First-principles data

- tetragonal MgRu2Ga2 (P4/mbm): r²SCAN worst-axis resistivity scaling figure of merit ρ0 × λ 28.3 ×10⁻¹⁶ Ω m²
- monoclinic GeTeSe (P21/m): r²SCAN+rVV10 shear elastic modulus 20.1 GPa, elastic modulus (E) 48.1 GPa, lateral contraction ratio ν 0.19, mass density 5.74 g/cc, bulk modulus under hydrostatic loading 23.2 GPa, elastic anisotropy index Aᵁ 3.1; vs experiment: GeTeSe (β): density = 5.2 g/cm³ (phase obtained by shock compression)
- NiIr2 (P-3m1): r²SCAN ε2 at 3 eV excluding the intraband (Drude) term 17, ε2 at 5 eV excluding the intraband (Drude) term 6.1
- monoclinic C14H18Cl2N2S2 (P21/c): r²SCAN+rVV10 shifted to the HSE06 gap refractive index extrapolated to infinite wavelength 1.76, optical permittivity ε_opt 3.09, n at 589 nm 1.80, zero-frequency electronic birefringence Δn(0) 0.213, Δn(589 nm) 0.246, Vd 22
- orthorhombic AgIn2Ga (Amm2): r²SCAN g(EF) 0.37 per eV per atom
- triclinic CrTiO3 (P1): r²SCAN+U convex hull distance ΔE_hull 23 meV atom⁻¹, mass density 4.79 g/cc
- orthorhombic Y2PtCuAl4 (Amm2): r²SCAN worst-axis resistivity scaling figure of merit ρ0 × λ 48.6 ×10⁻¹⁶ Ω m²
- L12 Pu3Ga: r²SCAN distance between the nearest plutonium and gallium atoms 3.26 angstrom, shortest Pu–Pu bond length 3.26 angstrom
- monoclinic Li3(N2H4)(BH4)3 (P21): r²SCAN effective electron mass at 17° to the ab-plane normal 0.85 m₀, effective electron mass in the b direction 1.1 m₀, me* at 17° from a 1.2 m₀
- hexagonal CaNiAsH2 (P63/mmc): r²SCAN ε2 at 0.5 eV excluding the intraband (Drude) term 9.0, ε2 at 0.75 eV excluding the intraband (Drude) term 16, ε2 at 1 eV excluding the intraband (Drude) term 23, ε2 at 1.25 eV excluding the intraband (Drude) term 17, ε2 at 1.5 eV excluding the intraband (Drude) term 8.2, ε2 at 2 eV excluding the intraband (Drude) term 8.8
- ZnTiO3 (R-3c): r²SCAN calculated band gap Eg 2.77 eV; vs experiment: ZnTiO3 (R-3): band gap = 3.1 eV
- CaCuSn (Pnma): r²SCAN real relative permittivity (n² − k²) at 633 nm 8.3, imaginary part of the relative permittivity at 633 nm 16